Computed values

[r2SCAN+rVV10] fluorine-functionalized amorphous HfO₂ at a coverage of 6.7 F/nm², reaction F* + MoO2Cl2 → MoO2FCl2* (bound by one of its O in the place of that F), supercell area of 1.19 nm² (remark: one patch of a glass that a learned potential made; the slab has a lower form): length of the new Mo-F bond in the product = 1.85 Å, length of the new O-Hf bond in the product = 2.03 Å